r²SCAN predicts that an O atom (bonded to 1 In and 2 Ga; 2.88 Å from the defect) at an O vacancy holding one H (charge -1; as H on metal; the missing O was bonded to 2 In and 1 Ga; nearest metals Ga at 1.8 Å, In at 2.2 Å, In at 2.5 Å, Ga at 3.2 Å and In at 3.5 Å) in InGaZnO$_{4}$ in a low-density amorphous state at 5.24 g/cm³ (remark: not checked against measurements; a learned potential made the glass; metals trap two of the electrons, and in HSE06 such forms are almost never as stable as charge +1; includes a lasting rearrangement of the glass; without the cell's charged background, about 0.2 eV higher per unit of positive charge; with the core hole its sign may differ) has an initial-state O 1s binding-energy shift (relative to its element's mean in the defect-free film) of 0.26 eV and an initial-state O 1s binding-energy shift (relative to the same atom without the defect) of 0.16 eV.